{"compound": "Hf0.5Zr0.5O2 + 6.25 at.% Ti (cation basis), orthorhombic Pbca, antipolar", "system": "epitaxial constraint: polar phase (111), biaxial strain -2%, orientation of lowest energy for this phase, 1 SQS, Hf15Zr15Ti2O64", "method": "r2SCAN+rVV10", "effective coordination number (ECN) of Ti": 6.4, "average length of bonds to Ti [Å]": 2.030, "effective coordination number (ECN) of Hf": 6.8, "average length of bonds to Hf [Å]": 2.121, "effective coordination number (ECN) of Zr": 6.8, "average length of bonds to Zr [Å]": 2.132}